Q: What does r2SCAN give for the B20 CoSi(001) / about 10 Å of melt-quenched TaN / B20 CoSi(001) junction (the lowest in energy of 3 small samples, listed from the bottom up, close-packed rows parallel) (remark: a learned potential made the glass)?
A: The net Bader charge per unit area on the bottom CoSi layer is -3.4 e/nm², the net Bader charge per unit area of the TaN is 7.3 e/nm² and the net Bader charge per unit area of the upper CoSi is -3.9 e/nm².

Q: What does transition-state theory on optB88-vdW//r²SCAN+rVV10 give for the reaction [C4H9S]* + Ru(dmpd)2 → dmpd* + [C4H9S]Ru(dmpd) (Ru(dmpd)2 = bis(2,4-dimethylpentadienyl)ruthenium) at a full inhibitor layer of butanethiol (bound by BuSH → C4H9S* + ½ H2; 5.7 per nm²) on bare Ru(0001) (1.57 nm² cell, gas at 10 Pa) (remark: not checked against measurements; a surface atom is drawn up, over an unknown barrier; an inhibitor lifts off the surface, over an unknown barrier; from a constrained structure, not a true saddle; the final products' energy is unknown; with estimated vibrations)?
A: The log10 of the site-normalized net reaction rate in s⁻¹ at 150 °C, with competing channels neglected is -77.5, the log10 of the site-normalized net reaction rate in s⁻¹ at 250 °C, with competing channels neglected is -63.2 and the log10 of the site-normalized net reaction rate in s⁻¹ at 350 °C, with competing channels neglected is -53.5.

Q: What does r2SCAN give for polar orthorhombic (Pca21) Hf0.5Zr0.5O2 with Al on 6.25% of the cation sites and Ta on 6.25% of the cation sites (stress-free, one quasi-random Hf14Zr14Al2Ta2O64 cell, uniform polarization reversal with the polar and spacer layers swapping roles) (remark: not checked against measurements)?
A: The E_reversed − E_initial (dopants fixed in place) is 9.5 meV per formula unit and the ½ΔP on switching, c-axis component is 44.5 μC cm⁻².

Q: What does r²SCAN on r²SCAN+rVV10 geometries give for a surface C atom (bonded to 3 Si; level with the surface's top heavy atom; one of 8 alike) of bare 4H-SiC(11-20)?
A: The ground-state QTAIM charge of C is -2.63 e and the Bader charge on C in the core-hole state, including the charge of the hole is -2.29 e.

Task: estimate the ωB97X-D3(BJ) result for gaseous InH2(OiPr) (name: dihydrido(isopropoxo)indium).
Answer: ZPE 3.002 eV

Task: estimate the HSE06 ΔSCF on r²SCAN+rVV10 geometries result for an O atom (in C6O6W; bonded to C; 5.8 Å above the adsorbate-free surface's top heavy atom) of reacted W(CO)6 (turned into C6H2NO6W (with NH2 from the slab, on Si)) on Si3N4(0001) (β phase, NH2: 6.0 nm⁻², NH: 6.0 nm⁻²) (coverage 0.67 per nm²) (remark: its lab check passed, but had no case like this; other products may be lower).
Answer: O 1s core-level binding energy (CLBE, from the surface's pre-adsorption vacuum level, aligned to one measured peak) 536.68 eV

Q: What does r²SCAN+rVV10 give for a full inhibitor layer of iodoethane (bound by EtI → C2H5* + I*) on amorphous HfO2 with 6.7 OH per nm² (1.19 nm² cell, 1.7 molecules per nm²) (remark: this method missed its lab check on layers' densities and losses; one patch of a glass that a learned potential made)?
A: The reaction energy per molecule, averaged over the layer is -1.33 eV and the ΔEr of re-attaching the weakest-held molecule is -1.31 eV.

Q: What does r²SCAN+rVV10 give for atomic H adsorbed on α-quartz SiO2(0001) with 9.7 geminal silanols per nm² (coverage 0.70 per nm²) (remark: this method missed its lab check)?
A: The Ead (negative values indicate attraction to the surface) is -0.09 eV and the E_ads (vs. ½ H2) is 2.24 eV.

Task: estimate the rev-vdW-DF2 result for Ni(CO)3* dissociation into Ni(CO)2* and CO* on the Al/Ni-terminated NiAl(110) surface (remark: this method missed its lab check).
Answer: activation energy from the adsorbed reactant 0.28 eV

Q: What does r2SCAN give for the vacancy-Al pair (V_O–Al_Zn) in monoclinic IGZO (P2/m) (with its cations ordered, on the O site with 3 In + 1 Zn neighbours at a mean 2.12 Å, net spin 0 μB at charge +3 and 1 μB at charge +2) (remark: one charge is never the lowest (negative U); the pair isn't bound at some charges; from an extrapolated curve; such barriers missed their lab check, and real ones can be far lower)?
A: The classical barrier to electron trapping by the defect in charge state +3, from configuration-coordinate curves is 0.04 eV, the non-radiative electron-capture barrier by Marcus theory, starting from charge state +3 is 0.06 eV and the Marcus barrier for hole capture in charge state +2 is 0.17 eV.

Task: estimate the PBE0-D3(BJ)//ωB97X-D3(BJ) result for gaseous Mo(CO)(PF3) (name: carbonyl(trifluorophosphine)molybdenum) (remark: the singlet is spin-contaminated, so the true gap may differ much; a ground state's spin is unsure).
Answer: singlet–triplet splitting ΔEST (singlet minus triplet, no ZPE) 0.13 eV

Q: What does r2SCAN give for an O atom (neighbours Ga at 1.85 Å (which has 4 O), Zn at 1.99 Å (4 O), Zn at 2.04 Å (4 O), Zn at 2.22 Å (4 O); 2.37 Å from the defect) at interstitial H (charge -1; as H on metal; nearest metals Zn at 1.7 Å, In at 1.9 Å, Zn at 2.3 Å, Zn at 2.9 Å and Ga at 3.1 Å) in amorphous oxide with a metal composition of In:Ga:Zn = 1:1:2 (remark: such values missed their lab check; a learned potential made the glass; usually not the lowest form at this charge; includes a lasting rearrangement of the glass)?
A: The NQCC C_Q for ¹⁷O is -3.50 MHz and the quadrupolar asymmetry parameter ηQ is 0.74.

Task: estimate the LC-ωPBE-D3(BJ)/SMD//B3LYP-D4 result for HCl-induced splitting of Ga(OH)2(H2O)-AsH2 (GaAs model cluster) at its Ga–As bond under aqueous conditions (3 further explicit waters, etchant at 1 mol/L, its parts already together, direct path with no adduct) (remark: this method missed its lab check; includes the metal's uptake of water; the metal may hold too few waters).
Answer: relative Gibbs energy of the pre-reactive complex (25 °C, separated reactants as zero) -24.6 kJ mol⁻¹, ΔG(TS1) vs. separated reactants (H transfer, 25 °C) 24.5 kJ mol⁻¹, G(intermediate) − G(separated reactants) at 25 °C (bond intact, no new metal-bound group other than water) -8.9 kJ mol⁻¹, Gibbs energy of the second transition state relative to the separated reactants (Ga-Cl forms and Ga-As breaks, 25 °C) -1.3 kJ/mol and product-complex free energy at 25 °C, referenced to the free reactants -42.5 kJ mol⁻¹

Q: What does r²SCAN-D4//ωB97X-D3(BJ) give for the unimolecular gas-phase decomposition of Mo(C6H6)(CO)2 to Mo(CO)2 + C6H6 (remark: not checked against measurements; a ground state's spin is unsure)?
A: The BDE at 0 K is 2.83 eV.

Task: estimate the r²SCAN+rVV10 result for one H2 molecule in BPSG dielectric containing three boron and two phosphorus atoms per 14 silicon atoms (represented by Si28B6P4O75) (at one cell's bottleneck, in a ring of 5 Si, 1 B, 1 P and 7 O atoms, centred 2.1 Å from the nearest atom of the undisturbed glass, closest contact H to O 2.38 Å, at the transition state) (remark: the glass is a bond-switching model).
Answer: highest harmonic vibrational wavenumber of the guest in the rigid glass 4430 cm-1, harmonic wavenumber ν̃ of the 2nd highest guest mode in a rigid glass matrix 640 cm-1, 3rd highest harmonic frequency of the guest (host atoms fixed) 490 cm-1, 4th highest guest harmonic frequency in the frozen-host approximation 370 cm-1 and 5th highest guest harmonic frequency in the frozen-host approximation 240 cm-1

Task: estimate the rev-vdW-DF2 result for SiH3SiH adsorbed on Si-terminated CoSi2(111) (remark: this method missed its lab check).
Answer: formation energy referenced to gas-phase SiH4 and H2 -0.91 eV